DFT results

We ran r2SCAN on a (0 2 1) slab of Li₆TaSb₁₇O₄₈ (C2/m) and found that its specific surface energy is 1.55 J m-2.
When Ni₅Rh₂Ga (P4/mmm) (face: (0 0 1), element: Rh) is calculated with r2SCAN, the E_surf of the energetically most favourable (001) termination is 2.22 J m-2 and the Rh fraction of the (001) surface in top view is 51 %.
We ran r2SCAN+rVV10 on AgBeGaTe₃ (Cm) and found that its magnetic moment is 0.00 μB/atom.
When the (001) surface of Ra8SnO6 (I4/mmm) is calculated with r2SCAN (remark: on (001), C next to Ra, H to Ra and Sn), the DFT-r2SCAN reaction barrier for CH₄ dissociation starting from the free molecule and clean surface is 1.81 eV, the r²SCAN barrier height ΔE‡ for dissociating adsorbed CH₄ is 1.91 eV, the r2SCAN transition-state energy for CH₄ dissociation is 1.81 eV and the r2SCAN dissociative adsorption energy of CH₄ (adjacent fragments) is 1.30 eV.
When In₄SbAsP₂ (C2) is calculated with r2SCAN+rVV10, the ΔH_f is -0.30 eV atom⁻¹.
We ran r2SCAN on a (0 0 1) slab of SrCaTiO₄ (Pbcm) and found that its specific surface energy is 0.96 J m-2.
When Gd₈Ta₇WO₃₂ (C2) is calculated with r2SCAN, the volumetric mass density is 8.83 g/cm3, the ΔE vs. competing phases is 8 meV per atom and the cohesive energy is 7.33 eV atom⁻¹.
When Zr₃Ta₆PbSnC₇ (P3̄m1) is calculated with r2SCAN, the ΔH_f is -0.70 eV atom⁻¹.